adsorbate-free TiN(100) paired with non-crystalline SiO2 bearing 4.1 OH per square nanometre, initial uptake of (benzene)(1,3-cyclohexadiene)ruthenium after the inhibitor acetic acid (100 Pa; a full layer wherever it stays), at 10 Pa precursor | transition-state theory on r²SCAN+rVV10 (no better than guessing on published processes) (remark: this method missed its lab check on sticking probabilities; first steps on ideal surfaces, not a film's selectivity; one patch of a glass that a learned potential made; the limits are for a further step that takes 1 s or no time; the slab has a lower form; this approach missed its lab check on selectivity; uptake on SiO2 may be too low; uptake on TiN(100) is rough) | lower limit of the base-10 logarithm of the rate of uptake on TiN(100) relative to that on SiO2 at 250 °C -18.7 | upper limit of lg(R_TiN(100)/R_SiO2) at T = 250 °C -16.8